Formula	Case	Theory	Remark	Intensity-weighted average harmonic wavenumber [1/cm]
hydroxylated (101) face of α-cristobalite SiO$_2$ with 4.9 OH nm⁻² present as single silanols	band of the antisymmetric C-H stretch of CH3 bonded to O (6 modes per cell) at the reacting site before the step O-Hf(OMe)3* → O-HfH(OMe)2* + H2C=O (earlier: Hf(OMe)4 monomer binds at O-H and loses OMe as MeOH), simulation cell of 1.6 nm²	DFT (PBEsol)	such values missed their lab check in r2SCAN+rVV10	2988